Simulation summary

Li6SiMoO8 in Pm
functional: DFT (PBE)
a: 5.012 Å
b-axis length: 6.345 Å
length of lattice vector c: 5.462 Å
density ρ: 2.808 g/cc
mean nearest-neighbour distance: 1.790 Å
β angle of the conventional unit cell: 90.04 deg

MoSi3C4 in P3m1
functional: DFT (r2SCAN)
average volume per atom: 11.0 Å^3/atom

CaMnIrP2 in I-4m2, on the lattice of CaMnCoP2
functional: DFT (PBEsol)
mean nearest-neighbour distance: 2.399 Å
⟨d⟩ from the Ir site to its 4 NNs: 2.260 Å

ordered In₀.₂Al₀.₈Sb in Cm, no. 8, lattice parameters set to InGa₄Sb₅ values
functional: DFT (PBEsol)
mean nearest-neighbour distance: 2.660 Å
⟨d⟩ from the Al site to its 4 NNs: 2.654 Å

HfZrGe2O8 in Cm, on the lattice of HfZrTi2O8
functional: DFT (PBEsol)
calculated band-gap energy: 3.44 eV

CdTe, +0.5% [111] uniaxial strain
functional: r2SCAN+D3(BJ)
energy difference ΔE with respect to the unstrained lattice: 0.105 meV per atom
axial stress under uniaxial loading (tensile positive): 0.266 GPa

CoNiSi₄ in R3̄m, no. 166, +4.5% [0001] uniaxial strain
functional: DFT (LDA)
density of states N(E) averaged over approximately EF ± 0.2 eV: 0.210 states/eV per atom

AlB₅Sb₆ in Amm2, no. 38
functional: r2SCAN+D3(BJ)
remark: doubtful: it includes the strain energy of another functional's geometry
formation energy from the elements: 0.85 eV atom⁻¹

BAl₂P₂As in Imm2, no. 44
functional: DFT (PBEsol)
lowest optical-branch frequency at the BZ center (negative for an imaginary mode): 133.5 cm-1
direction-averaged optical dielectric constant: 9.976
long-wavelength index of refraction (isotropic average): 3.158

GeSi₂C₂Sn in Imm2, no. 44, under 9 GPa pressure
functional: PBEsol+D3(BJ)
density of states N(E) averaged over approximately EF ± 0.2 eV: 0.232 states/eV per atom

Mg₄HfTiO₈ in P222₁, no. 17, (001) in-plane biaxial strain of +2.4%, no out-of-plane cell relaxation
functional: DFT (r2SCAN)
energy difference ΔE with respect to the unstrained lattice: 12.60 meV per atom
avg. in-plane stress (+ = tension): 7.589 GPa

CoZnOS in P3m1, no. 156, +2.4% (0001) biaxial strain
functional: DFT (PBE)
density of states N(E) averaged over approximately EF ± 0.2 eV: 0.210 states/eV per atom
average vF: 1.364 10⁵ m/s
spin polarization near EF: -91.32 %
maximum spin magnetic moment on a single atom: 2.599 μ_B